Calculated properties

compound; symmetry; theory; result
monoclinic sodium strontium thorium selenide Na2SrThSe4; P2/m; r2SCAN+rVV10; "electron density-of-states effective mass 0.98 m_e; effective DOS Nc (T = 300 K) 2.4e+19 cm⁻³; energy distance from the lowest conduction band to the next 0.82 eV; hole effective mass mp* 1.7 m_e; hole DOS mass mdh 5.4 m_e; NV (300 K) 3.1e+20 cm⁻³"
rhombohedral barium nickel germanide Ba2Ni2Ge; R-3m; r2SCAN+rVV10; "imaginary part of the dielectric constant due to interband transitions at 3 eV 7.6; imaginary part of the dielectric constant due to interband transitions at 5 eV 4.4"